Calculated properties

1. TiV2 (space group P-3m1): r2SCAN total magnetic moment per atom 0.00 μB per atom
2. hexagonal CoRuGa (space group P6$_3$/mmc, #194): OFR2 total magnetic moment per atom 0.67 μB per atom
3. orthorhombic ZrTi$_2$S (space group Cmcm, #63): r2SCAN total magnetic moment per atom 0.00 μB per atom
4. tetragonal LiTiVO$_4$ (space group P4$_3$22, #95): r2SCAN+U total magnetic moment per atom 0.00 μB per atom
5. hexagonal Mg$_2$RuGa$_3$ (space group P6$_3$/mmc, #194): r2SCAN total magnetic moment per atom 0.08 μB per atom
6. rhombohedral NaPrTe$_2$ (space group R$\bar{3}$m, #166): r2SCAN+rVV10 (remark: 4f moments left out) total magnetic moment per atom 0.00 μB per atom
7. YZnSn2 (space group P4/nmm): r2SCAN total magnetic moment per atom 0.00 μB per atom
8. tetragonal Sc$_5$Bi$_4$Se (space group I4/mmm, #139): r2SCAN total magnetic moment per atom 0.00 μB per atom